Simulation summary

HSE predicts that a single H trapped at an O vacancy in amorphous In–Ge–O with an In:Ge cation ratio of 5:1 (mean over sites) (remark: a learned potential made the glass; not checked against measurements; in r2SCAN it would probably ionise first at some sites) has a lowest elementary-step migration energy of metal-bound H to another metal, charge +1 of 1.39 eV and an Ea,min of the single hop from H on metal to hydroxyl, q = +1 of 1.07 eV.

HSE gives interstitial O in amorphous In-Ga oxide (In:Ga = 1:5) (mean over 5 sites with 3 Ga around the defect's anion) (remark: a learned potential made the glass; not checked against measurements; a lower hop is often missed) a lowest single-hop barrier (charge -2, the spare oxide ion moves on) of 0.90 eV.